Calculated properties

According to PBEsol on HSE06 geometries, Mg on B's site next to a vacancy of B in BN (F-43m) (charge -1, spin 1/2, about C1 symmetry) (remark: the ground state is unsure) has a total net spin on boron atoms of 0.02 electrons, a total net spin on magnesium atoms of 0.00 electrons and a total net spin on nitrogen atoms of 0.98 electrons.
At the DD-PBE0 on HSE06 geometries level, a germanium–boron defect pair (Ge_Si–B_Si) in 4H-silicon carbide (4H structure, defect charge 0, electron spin 1/2, pair of hexagonal Si lattice sites, roughly C1 symmetry) shows a total net spin on boron atoms of 0.02 electrons, a total net spin on carbon atoms of 0.91 electrons, a total net spin on germanium atoms of 0.00 electrons and a total net spin on silicon atoms of 0.07 electrons.
At the PBEsol on HSE06 geometries level, a boron–boron defect pair (B_Si–B_Si) in hafnon (hafnium silicate) (q = -1, S = 1/2, approximately C1 symmetry) (remark: this charge is never the stable one) shows a total net spin on boron atoms of -0.01 electrons, a total net spin on hafnium atoms of -0.02 electrons, a total net spin on oxygen atoms of 1.04 electrons and a total net spin on silicon atoms of 0.00 electrons.